First-principles data

[r2SCAN ΔSCF on r2SCAN+rVV10 geometries] adsorbate-free Ge(100) with buckled Ge-Ge dimers in a p(2×2) arrangement, Cl atom (bonded to Ge of the surface; one of 2 alike) of reacted Cl2 (split into 2 × Cl (on Ge)), θ = 0.78 nm⁻² (remark: not checked against measurements; other products may be lower): BE(Cl 2p3/2) − BE(Cl 2p3/2, Cl bonded to Cl in Cl₂ gas) = -4.84 eV, Cl 2p3/2 BE shift due to initial-state effects (reference: Cl attached to one Cl in an isolated Cl₂ molecule) = -2.02 eV, core-hole relaxation part of ΔEB(Cl 2p3/2) w.r.t. Cl bound to a neighbouring Cl in gas-phase Cl₂ = -2.82 eV
[PBE0-D3(BJ)//ωB97X-D3(BJ)] the gas-phase dissociation RhCl2(OH) → RhCl(OH) + Cl (remark: not checked against measurements; a ground state's spin is unsure): BDE(0 K) = 2.35 eV
[LAK on r2SCAN geometries] amorphous InGaZnO4 of low density (4.75 g/cm³), defect-free (remark: such values missed their lab check; a learned potential made the glass): ensemble average of the mean ¹⁷O C_Q magnitude over 8 quenched structures = 3.96 MHz, mean absolute C_Q(¹⁷O), min. of 8 quenched samples = 3.67 MHz, mean absolute C_Q(¹⁷O), max. of 8 quenched samples = 4.12 MHz, scatter (1σ) of the mean size of the quadrupole coupling C_Q of ¹⁷O (over 8 quenched samples) = 0.13 MHz, mean size of the quadrupole coupling C_Q of ⁶⁷Zn (mean over 8 quenched samples) = 28.1 MHz, mean size of the quadrupole coupling C_Q of ⁶⁷Zn (lowest of 8 quenched samples) = 24.4 MHz
[rev-vdW-DF2] surface-bound CH₃CHCH on silicon-terminated Mo₃Si(110): shortest C–Si bond length between adsorbate and surface = 1.87 Å, shortest C–Mo bond length between adsorbate and surface = 2.43 Å, d(C–H) in the adsorbate = 1.10 Å, length of the longest C-C bond within the adsorbed species = 1.50 Å
[transition-state theory on ωB97M-V//r2SCAN+rVV10] amorphous Al₂O₃ with 7.2 OH/nm², reaction C3H9OSi* + H2 → C3H10OSi + H* at a full inhibitor layer of hexamethyldisilazane (bound by SiMe3(NHSiMe3) + H* → SiC3H9* + SiC3H11N; 2.7 per nm²), in-plane cell area 1.11 nm², pressure of the gas 10 Pa (remark: r2SCAN+rVV10 missed its lab check on layers' densities and losses; one patch of a glass that a learned potential made; the slab has a lower form): log10 of the net rate per site in s⁻¹ at 150 °C, ignoring competing reactions = -20.0, log10 of the net rate per site in s⁻¹ at 250 °C, ignoring competing reactions = -14.8, log10 of the net rate per site in s⁻¹ at 350 °C, ignoring competing reactions = -11.7, log10 of the net rate per site in s⁻¹ at 450 °C, ignoring competing reactions = -9.7
[RPBE//rev-vdW-DF2] NH₂* + O* → NH* + OH* on Si-terminated tetragonal WSi₂(112) (remark: the surface itself rearranges): Ea relative to separately adsorbed reactants = 1.21 eV
[RPBE on r2SCAN+rVV10 geometries] lone Sc atom on free-standing graphene with a 4-vacancy cluster comprising one C site and its three adjacent sites (remark: not checked against measurements; a trap on the path costs more to leave; leaving the opening costs more): energy barrier for passing through the monolayer from the landing site = 0.18 eV
[transition-state theory on HSE06-D3(BJ)//r2SCAN+rVV10] model native oxide of W: a-WO₃, 4.1 OH nm⁻², reaction O-H* + HfCl4 → O-HfCl3* + HCl at a full inhibitor layer of acetic acid (bound by AcOH + OH* → C2H3O2* + H2O; 3.4 per nm²), less one molecule per cell,, in-plane cell area 1.46 nm², pressure of the gas 10 Pa (remark: not checked against measurements; a structure isn't fully relaxed; one patch of a glass that a learned potential made; with estimated vibrations): Arrhenius activation energy for reaction from the adsorbed state (250 °C) = 1.02 eV, lg(k/s⁻¹) for the reaction starting from the adsorbed state, 250 °C = 3.3